First-principles data

Li4RhF7 in #216 by DFT (r2SCAN) => total magnetic moment per atom 0.00 μ_B/atom
WO2Cl2 in #62 by r²SCAN+rVV10 => E_form -1.81 eV atom⁻¹ [lab value: WO2Cl2 (phase not stated): formation enthalpy -791 kJ/mol (single crystal)]
PbFeSbBr7 in #2 by r²SCAN+rVV10 => E_form -0.74 eV atom⁻¹
α-GeTe in #160 by r²SCANh => calculated band gap 0.84 eV [lab value: optical gap 0.8 eV (crystalline, approximate absorption edge, probably Burstein-shifted above the true gap)]
LiPO2F2 in Cc by PBE0 => calculated band gap 8.74 eV
cubic FeZrF6 by DFT (r2SCAN) => volume per atom 16.8 Å³ per atom
LiAuF2 in #132 by DFT (r2SCAN) => crystal density 6.59 g/cm³, signed distance to the hull of all other phases (positive above) 159 meV per atom, cohesive energy Ec 3.55 eV atom⁻¹
EuF2 in Fm-3m by DFT-PBE => elastic shear modulus 29 GPa, tensile modulus 76 GPa [lab value: shear modulus 30.79 GPa (fluorite, single crystal, 300 K, Hill average of single-crystal constants, ultrasonic pulse)]
Heusler MgNi2Sb by the RPA on formation and cohesion (on PBEsol's orbitals) => formation energy E_f at the RPA level -0.26 eV atom⁻¹
Cs3Au3Sb2 in #166 by DFT (r2SCAN) => crystal density 6.77 g/cm³, signed distance to the hull of all other phases (positive above) -42 meV per atom
CrAsTe3 in #12 by r²SCAN+rVV10 => highest magnetic moment on any atom 3.21 μB, net magnetization 0.00 T, energy of the lowest non-ferromagnetic order relative to the ferromagnetic state -2.3 meV per magnetic atom
Cr2O3(AsO4) in #1 by r²SCAN+U (remark: the magnetic order is undecided) => highest magnetic moment on any atom 2.31 μB, net magnetization 0.25 T, energy of the lowest non-ferromagnetic order relative to the ferromagnetic state 1 meV per magnetic atom
MgPO3F in R-3 by hybrid DFT (HSE06) => calculated band gap 8.10 eV
RhSn4 in C2/m by DFT (r2SCAN) => E_form -0.17 eV atom⁻¹
Rb3Sc2CrO6 in #12, compare: mixture by RPBE => V0 (RPBE) 14.99 Å³ per atom, formation energy computed using the RPBE functional -2.110 eV atom⁻¹, highest RPBE on-site magnetic moment 2.52 μB
BaLa2PtO5 in #127 by DFT-PBE => E_form -2.63 eV atom⁻¹